DFT results

## CuOF in C2/m
r2SCAN meta-GGA results
remark: doubtful
density of states within about 0.2 eV of the Fermi energy: 0.247 states/eV per atom
spin polarization around the Fermi energy: -99.40 %

## tetragonal La2ZrN2Se2 in I4/mmm
r2SCAN meta-GGA results
atomic volume: 20 Å³ per atom